Computed values

The (Ba_Hf + Ti_Hf) complex in monoclinic HfO2 (space group P21/c, #14) (charge -3, spin 1/2, about C1 symmetry, nucleus: Hf with 7 O at 2.01 to 2.26 Å, 3.84 Å from the atom with the most spin) was studied in HSE06, where its spin density integrated over the atom's Voronoi cell equals 0.004 electrons and its d-orbital spin population in the atom's PAW sphere equals 0.005 electrons.